When rock salt ZnS with Mg on 50% of the cation sites (stress-free, one quasi-random Zn24Mg24S48 cell) is calculated with HSE06 on r²SCAN+rVV10 geometries (remark: the same calculation in r2SCAN+rVV10 missed its lab check), the energy relative to the wurtzite phase is 299.4 meV per formula unit. We ran PBEsol on GaN in the NaCl (B1) structure containing 2.08% lithium and 4.17% titanium on the metal sites (stress-free, one quasi-random Ga45Ti2LiN48 cell) (remark: the same calculation in r2SCAN+rVV10 missed its lab check) and found that its energy relative to the wurtzite phase is 751.5 meV per formula unit.